DFT results

According to DFT-r2SCAN, MgRuSi (magnesium ruthenium silicide) (space group Pnma) has a total magnetic moment per atom of 0.00 μ_B/atom.